Relaxed structures from a DFT study of interstitial H in amorphous In-Ti oxide (In:Ti = 5:1)

They can include metastable forms and reference structures, such as a clean host or a free molecule. Learned potentials proposed many of the starting structures, and made any amorphous part.

A periodic cell (HIn50O95Ti10, charge -1), relaxed in r2SCAN:
156
Lattice="12.5482 0 0 0 12.5482 0 0 0 12.5482" pbc="T T T"
Ti 9.463 1.038 0.031
O 1.583 1.283 0.039
O 7.311 1.447 0.225
In 1.796 8.471 0.213
In 2.696 12.035 0.202
O 11.383 1.475 0.338
In 8.316 8.883 0.251
O 11.031 4.955 0.372
Ti 0.432 5.363 0.362
O 9.051 6.871 0.35
Ti 5.283 9.432 0.432
O 11.833 10.982 0.548
O 1.919 6.37 0.561
O 11.829 7.568 0.589
O 7.004 10.581 0.679
In 5.87 12.498 0.688
O 3.89 8.185 0.83
O 9.381 2.963 0.909
O 4.369 10.878 1.047
O 4.068 0.993 1.052
In 7.138 5.907 1.08
O 6.517 8.036 1.072
O 4.989 5.751 1.501
O 9.303 0.283 1.693
In 11.444 9.392 1.837
In 12.202 0.01 1.876
In 11.227 3.186 1.901
O 3.291 3.47 1.907
In 10.285 6.348 1.931
O 9.335 9.551 1.994
O 1.712 12.095 2.139
In 7.856 2.17 2.153
O 0.262 4.591 2.176
O 1.113 9.011 2.16
O 7.046 4.093 2.493
In 8.193 11.226 2.497
O 6.684 0.256 2.663
O 8.193 6.518 2.844
In 4.028 7.301 2.772
In 5.029 4.041 2.893
In 3.271 1.128 2.957
H 6.815 9.794 3.062
O 11.48 1.498 3.189
O 10.202 4.625 3.336
O 2.255 6.391 3.301
O 11.138 7.732 3.281
In 2.295 10.432 3.263
In 1.972 4.294 3.447
O 11.752 10.961 3.444
O 3.988 9.25 3.544
O 1.708 2.203 3.71
In 0.7 7.59 3.784
In 7.112 8.161 3.752
O 4.986 2.117 4.017
O 3.597 11.929 4.146
O 8.35 2.193 4.228
In 8.205 5.072 4.404
O 5.386 6.946 4.361
O 8.521 11.933 4.529
O 3.891 4.575 4.591
In 6.681 0.927 4.685
In 10.045 0.989 4.669
O 1.086 9.415 4.872
In 5.059 10.416 4.96
In 11.405 4.539 5.089
Ti 12.215 10.865 5.223
O 12.282 6.53 5.337
O 8.219 7.363 5.309
In 10.309 7.537 5.264
O 0.918 12.262 5.268
O 0.919 4.121 5.426
In 0.675 1.891 5.461
O 6.837 9.595 5.534
O 11.117 2.53 5.749
O 6.62 4.763 5.657
In 4.431 2.95 5.929
Ti 4.497 6.135 5.926
O 10.835 9.426 5.901
O 9.826 5.543 6.006
O 10.83 12.024 6.002
O 5.511 12.323 6
O 2.782 6.858 6.082
In 8.886 10.726 6.223
In 2.902 12.157 6.17
O 2.753 1.759 6.427
O 3.567 10.23 6.362
O 6.311 2.144 6.681
In 2.105 8.879 6.75
In 1.115 5.706 6.888
In 7.023 8.014 7.054
O 4.387 4.603 7.208
O 5.122 7.194 7.248
O 0.358 10.528 7.244
O 7.939 12.249 7.416
In 7.169 4.02 7.505
O 8.717 9.115 7.504
Ti 6.35 0.463 7.647
O 0.355 1.593 7.587
O 0.605 7.648 7.691
In 11.007 2.778 7.998
O 9.145 3.734 8.038
O 11.935 4.755 7.991
In 11.583 9.08 8.058
In 11.862 12.219 8.056
In 9.872 5.713 8.235
O 2.256 12.254 8.213
O 7.681 6.241 8.346
Ti 2.226 1.51 8.381
O 10.312 0.937 8.491
O 4.008 2.053 8.729
O 6.098 9.235 8.718
O 5.186 11.911 8.702
O 2.109 5.435 8.824
O 2.745 9.088 8.8
O 10.496 10.679 8.997
O 10.453 7.597 9.052
O 6.8 1.271 9.339
In 4.202 4.382 9.295
O 6.353 4.116 9.419
In 4.493 8.106 9.455
In 8.874 9.161 9.538
In 8.741 0.286 9.577
In 1.294 7.478 9.685
O 1.581 2.472 9.798
In 1.847 10.8 9.806
In 0.604 4.383 9.893
Ti 6.036 10.689 9.897
O 0.177 9.31 10.033
O 7.805 10.932 10.01
Ti 4.644 0.736 10.142
O 0.115 12.212 10.134
O 11.486 3.09 10.247
Ti 7.236 6.069 10.216
O 5.29 6.369 10.306
O 9.409 5.552 10.366
O 3.082 12.529 10.618
O 7.666 7.753 10.7
O 8.895 2.151 10.919
O 0.017 6.194 10.882
In 6.856 2.781 11.035
O 2.899 7.589 10.962
In 11.345 10.75 11.066
In 0.132 1.549 11.16
O 5.189 9.452 11.158
O 5.655 12.077 11.184
O 4.876 2.117 11.323
O 3.557 4.401 11.261
In 10.646 7.102 11.324
O 9.923 9.158 11.422
O 9.791 12.277 11.385
In 9.891 3.894 11.469
O 7.209 4.846 11.799
O 1.97 10.314 11.866
O 0.99 3.912 12.07
In 3.925 6.196 12.195
In 3.064 2.762 12.471

A periodic cell (HIn50O95Ti10, charge -1), relaxed in HSE06:
156
Lattice="12.5482 0 0 0 12.5482 0 0 0 12.5482" pbc="T T T"
Ti 9.472 1.043 0.025
O 7.313 1.455 0.221
In 2.719 12.053 0.213
O 11.408 1.455 0.321
In 1.857 8.516 0.251
In 8.329 8.859 0.259
O 11.045 4.922 0.361
Ti 0.424 5.372 0.352
O 9.034 6.838 0.357
Ti 5.311 9.441 0.419
O 1.878 6.423 0.574
O 11.75 7.518 0.631
O 11.8 10.954 0.556
O 7.005 10.561 0.693
In 5.881 12.5 0.68
O 9.405 2.936 0.91
O 6.506 8.004 0.901
O 3.904 8.205 0.871
O 4.388 10.884 1.025
O 4.085 0.995 1.086
In 7.116 5.903 1.071
O 4.976 5.783 1.546
O 9.308 0.254 1.645
In 11.432 9.364 1.839
In 11.24 3.171 1.893
O 3.308 3.497 1.9
In 10.276 6.342 1.928
In 12.168 12.522 1.876
O 9.336 9.553 1.975
In 7.857 2.175 2.135
O 0.275 4.562 2.147
O 1.691 12.097 2.124
O 1.094 9.01 2.169
O 7.024 4.076 2.46
In 8.204 11.218 2.482
O 6.701 0.237 2.647
O 8.143 6.526 2.85
In 4.004 7.327 2.814
In 5.03 4.046 2.913
In 3.272 1.127 2.977
H 6.789 9.67 2.986
O 11.458 1.476 3.162
O 10.206 4.645 3.332
O 2.24 6.397 3.322
O 11.128 7.718 3.296
In 2.254 10.448 3.279
In 1.976 4.297 3.436
O 11.743 10.932 3.457
O 3.941 9.272 3.586
O 1.722 2.217 3.722
In 0.689 7.6 3.798
In 7.075 8.145 3.83
O 4.981 2.112 4.026
O 8.352 2.135 4.196
O 3.536 11.941 4.188
In 8.219 5.133 4.428
O 5.352 6.929 4.379
O 8.532 11.889 4.504
O 3.894 4.557 4.607
In 6.677 0.919 4.657
In 10.048 0.976 4.658
O 1.075 9.421 4.885
In 5.009 10.431 5.009
In 11.406 4.553 5.077
Ti 12.171 10.85 5.234
O 8.234 7.368 5.336
In 10.318 7.548 5.27
O 0.844 12.277 5.258
O 0.907 4.144 5.419
O 12.285 6.544 5.35
In 0.668 1.915 5.46
O 6.771 9.565 5.538
O 11.119 2.539 5.719
O 6.665 4.735 5.663
In 4.422 2.93 5.944
Ti 4.472 6.124 5.94
O 10.836 9.42 5.918
O 9.849 5.559 6.003
O 10.798 12.016 5.998
O 5.563 12.314 5.978
O 2.776 6.861 6.112
In 8.874 10.759 6.235
In 2.764 12.134 6.18
O 2.731 1.749 6.42
O 3.52 10.257 6.4
O 6.298 2.146 6.678
In 2.1 8.87 6.768
In 1.1 5.72 6.898
In 7.018 8.022 7.084
O 4.346 4.589 7.219
O 5.147 7.158 7.215
O 0.334 10.541 7.223
O 7.93 12.287 7.404
In 7.195 3.985 7.503
O 8.684 9.16 7.501
Ti 6.335 0.469 7.634
O 0.341 1.59 7.571
O 0.615 7.659 7.716
In 11.027 2.768 7.98
O 9.176 3.734 8.015
O 11.953 4.749 8.002
In 11.605 9.084 8.074
In 11.876 12.226 8.07
In 9.881 5.708 8.233
O 2.179 12.251 8.231
O 7.708 6.231 8.34
Ti 2.256 1.501 8.364
O 10.322 0.935 8.492
O 4.053 1.818 8.654
O 6.086 9.226 8.734
O 5.245 11.874 8.707
O 2.731 9.094 8.828
O 2.109 5.487 8.851
O 10.452 7.596 9.025
O 10.526 10.665 9.006
O 6.817 1.278 9.324
In 4.255 4.653 9.312
O 6.356 4.125 9.396
In 4.479 8.174 9.522
In 8.903 9.158 9.525
In 8.736 0.317 9.57
In 1.294 7.495 9.718
O 1.623 2.489 9.752
In 1.842 10.806 9.84
In 0.623 4.389 9.889
Ti 6.085 10.694 9.899
O 0.185 9.32 10.045
O 7.842 10.928 9.976
Ti 4.66 0.699 10.132
O 11.526 3.078 10.246
Ti 7.261 6.072 10.198
O 5.295 6.401 10.226
O 0.108 12.213 10.156
O 9.422 5.536 10.368
O 3.134 12.453 10.628
O 7.693 7.732 10.651
O 8.885 2.177 10.925
O 0.003 6.205 10.883
In 6.84 2.791 11.02
O 2.912 7.593 10.995
In 0.171 1.55 11.149
In 11.328 10.758 11.073
O 5.195 9.484 11.161
O 5.722 12.075 11.173
O 4.872 2.091 11.297
O 3.646 4.437 11.284
In 10.628 7.086 11.333
In 9.932 3.875 11.45
O 9.921 9.137 11.418
O 9.786 12.301 11.367
O 7.167 4.868 11.775
O 1.95 10.336 11.9
O 1.038 3.972 12.044
In 3.887 6.208 12.274
O 1.652 1.316 12.529
In 3.123 2.78 12.466

A periodic cell (HIn50O95Ti10, charge -1), relaxed in r2SCAN:
156
Lattice="12.5482 0 0 0 12.5482 0 0 0 12.5482" pbc="T T T"
O 1.617 1.292 0.002
Ti 9.454 0.979 0.051
O 7.32 1.396 0.174
In 1.873 8.466 0.199
In 8.302 8.866 0.189
In 2.7 12.026 0.2
Ti 0.435 5.365 0.331
O 11.393 1.428 0.356
O 11.019 4.915 0.362
O 1.935 6.358 0.512
O 9.054 6.864 0.492
O 11.838 7.495 0.543
Ti 5.317 9.417 0.454
O 11.804 10.951 0.556
O 7.04 10.567 0.719
In 5.866 12.473 0.668
O 3.925 8.165 0.828
O 9.391 2.899 0.933
O 6.533 8.002 0.947
O 4.076 0.99 1.035
O 4.384 10.874 1.056
In 7.169 5.947 1.188
O 5.009 5.758 1.567
O 9.245 0.168 1.667
In 11.572 9.312 1.778
In 11.257 3.142 1.901
O 3.298 3.44 1.936
In 12.141 12.514 1.901
In 10.362 6.281 1.973
O 9.393 9.569 2.024
In 7.812 2.128 2.098
O 0.259 4.576 2.127
O 1.141 8.969 2.139
O 1.667 12.129 2.099
O 7.014 4.062 2.443
In 8.016 11.187 2.635
O 6.646 0.343 2.654
In 4.023 7.309 2.788
In 3.257 1.181 2.931
In 4.996 4.085 2.968
H 9.289 9.188 2.971
O 8.151 6.498 3.127
O 11.446 1.461 3.208
O 2.255 6.329 3.228
O 11.276 7.706 3.216
In 2.168 10.488 3.255
O 10.253 4.568 3.356
In 1.92 4.271 3.456
O 11.857 10.885 3.47
O 3.72 9.179 3.577
O 6.59 9.88 3.562
O 1.642 2.189 3.682
In 0.812 7.577 3.851
O 4.984 2.134 4.024
O 3.545 11.97 4.1
O 8.352 2.333 4.183
In 8.221 4.668 4.265
In 7.161 7.979 4.369
O 5.203 6.851 4.47
O 9.005 9.103 4.501
O 8.492 12.096 4.583
In 6.691 0.968 4.696
In 10.024 1.05 4.705
O 3.806 4.521 4.67
In 4.997 10.458 4.675
O 1.127 9.412 4.929
In 11.308 4.637 5.235
In 10.397 7.723 5.188
Ti 12.304 10.845 5.258
O 0.977 12.254 5.303
O 0.846 4.129 5.419
O 12.27 6.567 5.367
In 0.648 1.899 5.453
O 6.681 4.702 5.606
O 11.066 2.582 5.769
O 9.653 5.871 5.898
O 5.567 12.224 5.939
In 4.442 2.906 5.951
Ti 4.356 6.111 5.984
O 2.666 6.853 6.001
O 10.88 12.028 5.971
O 11.13 9.44 6.098
In 9.121 10.661 6.095
In 2.977 12.132 6.182
O 3.708 10.207 6.301
O 2.746 1.752 6.395
O 6.341 2.066 6.66
In 2.214 8.891 6.778
In 1.077 5.702 6.902
O 4.471 4.532 7.245
In 6.867 7.916 7.152
O 4.868 7.12 7.432
O 8.639 9.089 7.385
O 0.523 10.597 7.407
O 7.973 12.098 7.399
In 7.1 4.021 7.505
Ti 6.414 0.346 7.608
O 0.337 1.601 7.57
O 0.694 7.648 7.73
O 9.134 3.812 7.859
O 11.846 4.782 7.897
In 10.956 2.789 8.019
In 11.717 9.086 8.138
In 11.863 12.23 8.059
In 9.8 5.788 8.179
O 2.366 12.305 8.229
Ti 2.217 1.537 8.331
O 10.277 0.926 8.437
O 7.617 6.233 8.382
O 4.006 2.066 8.722
O 6.108 9.177 8.74
O 5.215 11.861 8.685
O 2.097 5.36 8.806
O 2.786 9.126 8.825
O 10.457 7.619 9.031
O 10.515 10.665 8.996
O 6.838 1.23 9.28
In 4.183 4.258 9.31
In 8.901 9.15 9.443
O 6.355 4.106 9.453
In 4.493 8.057 9.486
In 8.75 0.234 9.569
In 1.324 7.444 9.713
O 1.573 2.461 9.777
In 1.842 10.808 9.777
In 0.579 4.359 9.879
Ti 6.054 10.654 9.912
O 7.826 10.875 10.035
Ti 4.649 0.697 10.102
O 0.193 9.266 10.101
O 0.121 12.211 10.137
O 11.464 3.079 10.225
O 9.434 5.542 10.345
Ti 7.247 6.057 10.298
O 5.375 6.403 10.469
O 3.126 12.474 10.639
O 7.766 7.749 10.709
O 0.007 6.169 10.847
O 8.911 2.131 10.903
In 6.874 2.743 11.016
O 2.942 7.549 10.952
In 11.351 10.734 11.068
In 0.136 1.553 11.167
O 5.213 9.452 11.179
O 5.7 12.071 11.157
O 4.888 2.088 11.277
O 3.596 4.393 11.284
In 10.636 7.086 11.306
O 9.936 9.142 11.43
O 9.811 12.259 11.366
In 9.848 3.886 11.49
O 7.297 4.827 11.858
O 1.965 10.309 11.861
O 0.984 3.907 12.037
In 3.986 6.181 12.227
In 3.096 2.751 12.474

A periodic cell (HIn50O95Ti10, charge -1), relaxed in HSE06:
156
Lattice="12.5482 0 0 0 12.5482 0 0 0 12.5482" pbc="T T T"
Ti 9.456 0.975 0.052
O 7.329 1.402 0.173
In 1.942 8.493 0.218
In 8.319 8.848 0.204
In 2.719 12.042 0.202
O 11.41 1.406 0.346
Ti 0.443 5.374 0.318
O 11.039 4.876 0.359
Ti 5.343 9.425 0.438
O 1.923 6.39 0.494
O 9.037 6.84 0.528
O 11.777 7.451 0.568
O 11.778 10.925 0.562
O 7.046 10.554 0.725
In 5.879 12.48 0.655
O 3.957 8.165 0.835
O 9.409 2.87 0.934
O 6.54 8.007 0.919
O 4.409 10.878 1.016
O 4.086 0.985 1.06
In 7.153 5.957 1.2
O 9.241 0.139 1.628
O 4.999 5.771 1.579
In 11.565 9.287 1.774
In 11.268 3.131 1.891
O 3.3 3.445 1.928
In 12.119 12.484 1.901
In 10.391 6.265 1.953
O 9.389 9.563 2.038
In 7.816 2.13 2.088
O 0.27 4.562 2.109
O 1.129 8.963 2.129
O 1.651 12.124 2.082
O 6.999 4.048 2.437
O 6.66 0.347 2.641
In 8.001 11.177 2.638
In 4.014 7.319 2.809
In 3.257 1.183 2.942
In 4.989 4.081 2.957
H 9.283 9.178 2.974
O 11.43 1.446 3.182
O 2.243 6.345 3.24
O 8.076 6.494 3.156
O 11.271 7.693 3.22
O 10.247 4.583 3.35
In 2.133 10.492 3.255
In 1.922 4.283 3.451
O 3.71 9.212 3.543
O 11.866 10.867 3.479
O 6.584 9.887 3.608
O 1.667 2.207 3.707
In 0.798 7.587 3.857
O 4.984 2.131 4.022
O 3.502 11.981 4.12
O 8.357 2.321 4.166
In 8.205 4.669 4.25
In 7.146 7.982 4.412
O 5.159 6.869 4.508
O 9.001 9.087 4.513
O 8.507 12.095 4.561
In 6.7 0.971 4.678
In 10.031 1.044 4.694
O 3.815 4.519 4.654
In 4.967 10.485 4.669
O 1.125 9.415 4.929
In 11.302 4.645 5.224
In 10.395 7.719 5.188
Ti 12.277 10.837 5.271
O 0.923 12.273 5.292
O 0.831 4.143 5.417
O 12.272 6.57 5.369
In 0.649 1.922 5.46
O 6.716 4.675 5.63
O 11.068 2.585 5.752
In 4.435 2.903 5.936
O 9.677 5.875 5.914
O 5.63 12.203 5.913
Ti 4.333 6.115 6.008
O 2.657 6.852 6.034
O 10.858 12.011 5.963
O 11.128 9.425 6.1
In 9.102 10.657 6.082
In 2.866 12.109 6.183
O 3.67 10.227 6.285
O 2.752 1.734 6.409
O 6.321 2.058 6.656
In 2.212 8.887 6.785
In 1.055 5.71 6.914
O 4.412 4.519 7.233
In 6.876 7.908 7.173
O 4.87 7.102 7.442
O 8.621 9.125 7.403
O 0.496 10.614 7.358
O 7.981 12.127 7.387
In 7.122 3.987 7.513
Ti 6.419 0.335 7.58
O 0.334 1.593 7.559
O 0.7 7.66 7.747
O 9.146 3.811 7.878
O 11.842 4.772 7.912
In 10.962 2.783 8.01
In 11.727 9.091 8.138
In 11.861 12.227 8.069
In 9.799 5.786 8.193
O 2.338 12.309 8.247
Ti 2.212 1.533 8.329
O 7.63 6.238 8.406
O 10.29 0.927 8.452
O 3.988 2.052 8.749
O 6.088 9.181 8.739
O 5.245 11.866 8.686
O 2.069 5.367 8.814
O 2.787 9.141 8.825
O 10.462 7.621 9.022
O 10.543 10.651 9.01
O 6.841 1.24 9.259
In 4.174 4.222 9.295
O 6.336 4.108 9.436
In 8.922 9.153 9.445
In 4.49 8.065 9.485
In 8.737 0.264 9.567
O 1.557 2.462 9.748
In 1.319 7.45 9.729
In 1.857 10.808 9.808
In 0.569 4.363 9.88
Ti 6.076 10.654 9.902
O 7.835 10.877 10
Ti 4.68 0.686 10.104
O 0.211 9.283 10.094
O 0.126 12.204 10.145
O 11.482 3.066 10.228
Ti 7.239 6.077 10.31
O 9.452 5.537 10.363
O 5.398 6.446 10.491
O 3.179 12.441 10.639
O 7.799 7.745 10.707
O 8.899 2.153 10.907
O -0.001 6.179 10.852
O 2.95 7.559 10.945
In 6.874 2.764 11.011
In 11.344 10.741 11.07
O 5.74 12.075 11.144
In 0.15 1.543 11.161
O 5.238 9.469 11.178
O 4.91 2.071 11.282
O 3.642 4.393 11.28
In 10.624 7.082 11.303
O 9.806 12.28 11.348
O 9.943 9.132 11.44
In 9.883 3.87 11.475
O 7.267 4.85 11.851
O 1.966 10.325 11.884
O 1.012 3.948 12.021
In 3.989 6.187 12.223
O 1.663 1.31 12.502
In 3.133 2.757 12.473
